Computed values

* tetragonal Mo<sub>2</sub>B (#140): RPBE//rev-vdW-DF2 (remark: not checked against measurements) free energy of formation at 200 °C from harmonic phonons -0.341 eV/atom, free energy of formation at 300 °C from harmonic phonons -0.343 eV/atom, free energy of formation at 400 °C from harmonic phonons -0.346 eV/atom
* gas-phase EI fragmentation pathway MoOF<sub>2</sub> + e⁻ → MoF<sub>2</sub> + O⁺ + 2e⁻: CCSD(T)//ωB97X-D3(BJ) (remark: not checked against measurements; a large triples correction) thermodynamic energy threshold E<sub>thr</sub> at 0 K 20.37 eV
* SiMe2Cl2 adsorbed on Si(100)-(2×1), with one H on each dimer atom, coverage 0.85 per nm², intact: r2SCAN+rVV10 (remark: not checked against measurements) adsorbate binding energy E<sub>b</sub> (more negative = stronger binding) -0.31 eV
* CH2CC adsorbed on Si-terminated NiSi2(111): optB88-vdW//rev-vdW-DF2 (remark: the same calculation in rev-vdW-DF2 missed its lab check) E<sub>f</sub> (vs. CH<sub>4</sub>(g), H<sub>2</sub>(g)) 4.50 eV
* Pca21-phase Hf<sub>0.5</sub>Zr<sub>0.5</sub>O<sub>2</sub> doped with 6.25% Y and 6.25% Gd (cation-site basis) and containing 3.12% compensating O vacancies (O-site basis), fully relaxed, one Hf<sub>14</sub>Zr<sub>14</sub>Y<sub>2</sub>Gd<sub>2</sub>O<sub>62</sub> SQS, lowest unconstrained polarization switching pathway found for 32 f.u.: DFT (LDA) (remark: not checked against measurements) ferroelectric switching barrier 63.6 meV per formula unit
* H out-diffusion at the stepped Mo(321) surface, the most weakly bound atom of an adsorbed layer of 14.4 H atoms/nm² (8 per cell), with the others left on the surface, from its most stable site 2.15 to 4.3 Å deep to that up to 2.15 Å deep, no tunneling: rev-vdW-DF2 + harmonic transition-state theory (remark: not checked against measurements) decimal logarithm of the rate constant k in reciprocal seconds at 200 °C 10.5, decimal logarithm of the rate constant k in reciprocal seconds at 300 °C 11.0, decimal logarithm of the rate constant k in reciprocal seconds at 400 °C 11.4
* hydroxyl-terminated cubic bixbyite In<sub>2</sub>O<sub>3</sub>(111) carrying 3.4 bridging OH groups per nm², after 2.3 OH groups per nm² were each replaced by one F, reaction OH(surface) + HF(g) → F(surface) + H2O(g), periodic surface cell, 1.78 nm² in area: HSE06//r2SCAN+rVV10 (remark: not checked against measurements) average reaction energy from zero to this coverage -0.39 eV, mean energy of reaction for raising the coverage from 1.1 per nm² to this value -0.35 eV
* single Ir adatom at a B-type step on Ir(111) with 50% Sb in the edge row, at every other site: transition-state theory on PBEsol with r2SCAN+rVV10's prefactor (remark: the same calculation in r2SCAN+rVV10 missed its lab check on barriers; the adatom is metastable, as it's lower once it enters or rearranges the surface; the added element's arrangement is assumed) interlayer mass-transport rate per path, hopping mechanism, downward, at 25 °C 1.7e-07 s⁻¹, interlayer mass-transport rate per path, hopping mechanism, downward, at 100 °C 0.0011 s⁻¹, interlayer mass-transport rate per path, hopping mechanism, downward, at 250 °C 25 s⁻¹, interlayer mass-transport rate per path, hopping mechanism, downward, at 400 °C 6300 s⁻¹